Computed values

Task: estimate the PBEsol on HSE06 geometries result for Be on B's site next to C on N's site in BN (space group F-43m) (charge -1, spin 1/2, about C3v symmetry, nucleus: B with 4 N at 1.53 to 1.58 Å, 4.08 Å from the atom with the most spin, mean of 3 alike).
Answer: ¹¹B Fermi contact term A_iso 3.70 MHz, ¹¹B anisotropic hyperfine constant b (A∥ = a + 2b) 1.07 MHz, ¹¹B nuclear quadrupole coupling eQV_zz/h -0.40 MHz and ∫(ρ↑ − ρ↓) dV over the atom's Voronoi cell 0.007 electrons